Simulation summary

| formula | symmetry | method | result | observed |
|---|---|---|---|---|
| CoGa2Se3 | No. 194 | r2SCAN+rVV10 | formation energy -0.41 eV/atom | - |
| Be4BP | No. 166 | DFT-r2SCAN | magnetic moment 0.00 μ_B/atom | - |
| La8Fe4Ti4GeAsP2N12 | No. 6 | DFT-r2SCAN | magnetic moment 0.03 μ_B/atom | - |
| Si2O3NH | No. 166 | r2SCAN+rVV10 | formation energy -2.21 eV/atom | - |
| chalcopyrite silver indium sulfide | - | DFT-HSE06 | computed direct gap E_g^dir 1.48 eV | band gap = 1.9 eV (chalcopyrite, direct, at unspecified low temperature, electroreflectance) |
| Zn2GeN2 | No. 1 | DFT-r2SCAN | volume per atom 12.3 A^3/atom | - |
| CaAg2VO4 | No. 2 | r2SCAN+U | formation energy -1.91 eV/atom | - |
| Fe6C | P-31m | DFT-r2SCAN | formation energy 0.17 eV/atom | - |